First-principles data

Compound & Space group & Case & Theory & Remark & Result \\
\hline
trigonal ordered Cd$_{0.75}$Zn$_{0.25}$S$_{0.75}$Te$_{0.25}$ & P3m1, no. 156 & - & optB88-vdW & - & average volume per atom 27.2 Å3/atom \\
YScAl2N4 & R3m & -2.4% biaxial strain in the (10-10) plane & DFT-LDA & doubtful: the gap is so narrow that the bands may be crossed or inverted & calculated direct gap E$_g$,dir 1.027 eV \\
MgAuZn2 & P4/mmm & - & SevenNet-0 (machine-learned potential) & - & formation energy -0.27 eV atom⁻¹ \\
monoclinic ordered Ta$_5$Si$_{0.5}$Ge$_{0.5}$ & C2/m, no. 12 & - & PET-OMat-S (machine-learned potential) & doubtful & excess enthalpy over a mechanical mixture of Cmmm Ta$_5$Ge and Cmmm Ta$_5$Si 0.970 meV per atom \\
Fr2CuF5 & P4/mmm & - & DFT (PBEsol) & doubtful & average volume per atom 21.9 Å3/atom \\
rhombohedral NaLi$_2$MoF$_6$ (sodium lithium molybdenum fluoride) & R$\bar{3}$, no. 148 & -3% uniaxial strain along [0001] & MACE-MPA-0 (machine-learned potential) & - & average volume per atom 12.8 Å3/atom \\
cubic Li-Ta-Ir-Ga compound LiTaIrGa & F$\bar{4}$3m, no. 216 & - & MVS & - & average electron effective mass 0.42 m0 \\
BeHgMg2Se4 & R3m & - & r2SCAN meta-GGA & - & mass density 4.827 g/cc; mean distance to the closest neighbouring atom 2.459 Å; lattice constant a 4.086 Å; cell parameter along the c axis 40.98 Å; avg. 1NN shell distance (Se site) 2.525 Å \\
orthorhombic Rb$_3$AuCl$_2$ (rubidium gold chloride) & Immm, no. 71 & - & HSE06 hybrid DFT & - & calculated direct gap E$_g$,dir 3.843 eV \\
tetragonal V-Ir-In compound V$_2$Ir$_3$In & P4/mmm, no. 123 & - & PBEsol+DMFT & - & max. long-lived d moment (PM state) 0.358 μ_B; largest instantaneous d-electron local moment 1.857 μ_B; quasiparticle mass renormalization 1.277 \\
rhombohedral MgTaN$_2$ (magnesium tantalum nitride) & R$\bar{3}$m, no. 166 & - & PBEsol+SOC & - & calculated energy band gap 0.00 eV \\
tetragonal Fe-Cu-Al compound Fe$_2$CuAl$_3$ & P4/mmm, no. 123 & -0.75% uniaxial strain along [110] & WC & - & density of states within about 0.2 eV of the Fermi energy 0.823 states/eV per atom; spin polarization near the Fermi level -13.37 %; maximum atom-resolved spin moment 0.097 μ_B \\
rhombohedral La$_2$Ge$_2$S & R$\bar{3}$m, no. 166 & - & DFT (PBEsol) & - & density of states within about 0.2 eV of the Fermi energy 0.360 states/eV per atom \\
trigonal Mg$_2$In$_2$Se$_5$ (magnesium indium selenide) & P$\bar{3}$m1, no. 164 & - & r²SCAN+D3(BJ) & - & formation energy -1.04 eV atom⁻¹ \\
trigonal ZrHf$_2$SSe$_5$ & P3m1, no. 156 & - & r²SCAN+rVV10 & - & average volume per atom 24.9 Å3/atom \\
orthorhombic ordered AlAs$_{0.5}$Sb$_{0.5}$ & Pmm2, no. 25 & - & M06-SX & - & calculated energy band gap 1.18 eV \\
Hf2RhNiCu2Al2 & P-4m2 & - & HSE12s & - & calculated energy band gap 0.00 eV \\
monoclinic Nb-Ta compound Nb$_2$Ta & C2/m, no. 12 & +1.5% uniaxial strain along [100] & HSE06 hybrid DFT & - & density of states within about 0.2 eV of the Fermi energy 1.199 states/eV per atom; avg. Fermi velocity v$_F$ 5.379 10⁵ m/s \\
hexagonal ZrAlGe (zirconium aluminum germanide) & P$\bar{6}$2m, no. 189 & - & rSCAN & - & average volume per atom 17.6 Å3/atom \\
rhombohedral Ca$_3$Al$_2$Te$_6$ (calcium aluminum telluride) & R3, no. 146 & - & DFT (PBEsol) & doubtful & total (electronic + ionic) dielectric constant 12.4 \\
B3Al2P2Sb3 & R3m & - & rMS-RPBEl & - & average electron effective mass 0.35 m0 \\
hexagonal TlGaSSe & P6$_3$mc, no. 186 & +2.4% biaxial strain in the (0001) plane & PET-MAD-S 1.6+D3(BJ) (machine-learned potential) & - & average volume per atom 26.7 Å3/atom \\
cubic Cs$_2$SrMnBr$_6$ (cesium strontium manganese bromide) & Fm$\bar{3}$m, no. 225 & - & HSE06 hybrid DFT & - & average volume per atom 37.0 Å3/atom \\
monoclinic LuTaS$_4$ (lutetium tantalum sulfide) & P2/c, no. 13 & - & HSE03 & - & average electron effective mass 1.13 m0 \\
RuCu & P4/mmm & - & DFT-LDA & - & lowest q = 0 optical phonon frequency ν$_{opt}$ (minus sign if imaginary) 165.9 cm^-1 \\
hexagonal LiTiNO & P$\bar{6}$m2, no. 187 & - & DFT-LDA & - & calculated energy band gap 0.61 eV \\
AlGaTe5 & I-4 & - & r2SCAN meta-GGA & - & hole eff. mass (directional harmonic avg.) 0.460 m0; Γ-point frequency of the computational cell's topmost phonon branch 325.7 cm^-1; excess enthalpy over a mechanical mixture of I4/m Ga$_2$Te$_5$ and I4/m Al$_2$Te$_5$ 1.297 meV per atom \\
cubic La$_3$ZrO (lanthanum zirconium oxide) & Pm$\bar{3}$m, no. 221 & - & HSE06 hybrid DFT & doubtful: it includes the strain energy of another functional's geometry & formation energy -1.04 eV atom⁻¹ \\
Ga2Al2N3P & P3m1 & +1.6% biaxial strain in the (0001) plane & vdW-DF2 & - & average volume per atom 14.1 Å3/atom \\
MgYAlPb2 & P3m1 & - & DFT-LDA & - & average volume per atom 26.1 Å3/atom \\
La5PdSn2 & I4/mmm & - & PET-OMAD-S (machine-learned potential) & - & elastic Debye temperature θ$_D$ 165.8 K \\
antiperovskite Sr$_3$SnO & - & +1.6% uniaxial strain along [001] & optPBE-vdW & - & average volume per atom 27.9 Å3/atom \\